Simulation summary

| formula | space group | case | functional | remark | result |
|---|---|---|---|---|---|
| hexagonal La$_{2}$O$_{3}$ | P-3m1 | Pd on the La site, growth conditions chosen to minimise the dopant's formation energy, chemical potentials of -0.51 eV (Pd) and -7.53 eV (La) referenced to the elements | r²SCAN with HSE06 band edges | not checked against measurements | defect formation energy ΔH$_{D}$,q (q = +3, E$_{F}$ = E$_{V}$) -1.10 eV; defect formation energy ΔH$_{D}$,q (q = +2, E$_{F}$ = E$_{V}$) -0.28 eV; defect formation energy ΔH$_{D}$,q (q = +1, E$_{F}$ = E$_{V}$) 0.57 eV; defect formation energy ΔH$_{D}$,q (q = 0, E$_{F}$ = E$_{V}$) 2.19 eV; defect formation energy ΔH$_{D}$,q (q = -1, E$_{F}$ = E$_{V}$) 3.55 eV; defect formation energy ΔH$_{D}$,q (q = -2, E$_{F}$ = E$_{V}$) 6.99 eV |
| ordered Ga$_{0.125}$Al$_{0.875}$N | Cm | Mo at an interstitial site, ordered alloy, at the chemical-potential limit that minimizes the defect formation energy, μ_Mo = -0.16 eV referenced to the element | r²SCAN with HSE06 band edges | a lower state may be missing; an unsure finite-size correction; not checked against measurements | defect formation energy ΔH$_{D}$,q (q = +6, E$_{F}$ = E$_{V}$) 0.60 eV; defect formation energy ΔH$_{D}$,q (q = +4, E$_{F}$ = E$_{V}$) 1.23 eV; defect formation energy ΔH$_{D}$,q (q = +3, E$_{F}$ = E$_{V}$) 1.78 eV; defect formation energy ΔH$_{D}$,q (q = +2, E$_{F}$ = E$_{V}$) 3.65 eV; ΔH$_{f}$ (E$_{F}$ = E$_{VBM}$ + E$_{g}$/2) 8.88 eV |